Simulation summary

Crystal	Symmetry	Method	Energy of mixing from Sr2Ag2ZrS5 and Sr2Ag2ZrSe5 in the C2/m structure [meV/atom]
Sr2Ag2ZrSe2S3	C2/m	DFT (PBEsol)	7.952
monoclinic Sr₂Ag₂ZrSe₄S	Cm, #8	DFT (PBEsol)	3.499